| formula | symmetry | case | theory | remark | relaxation volume V<sub>rel</sub> calculated with a supercell of 192 lattice sites [Å³] | nearest defect atom–Pt distance [Å] | net atomic charge of the Al defect atom from Bader analysis [e] |
|---|---|---|---|---|---|---|---|
| PtSi | Pnma, #62 | Al incorporated on the Si sublattice (AlSi) | GGA-PBEsol | the crystal distorts easily, so it may depend on the cell | 0.5 | 2.50 | 2.05 |